First-principles data

formula & case & method & remark & binding energy of 3 H relative to free atoms (positive = bound), in charge state +1 before and after [eV] \\
\hline
Ga vacancy with added 3 H near the interface of Si3N4 on the polar faces of Al0.25Ga0.75N & 3.2 Å into the Al0.25Ga0.75N from interface 1, the metal face, (0001), of Al0.25Ga0.75N against Si3N4 & HSE06 hybrid DFT & one site in one model; a broken-symmetry spin state; not checked against measurements & 13.82 \\